Calculated properties

monoclinic Sr2VO3(PO4) in Cm | HSE06 | calculated band gap: 4.99 eV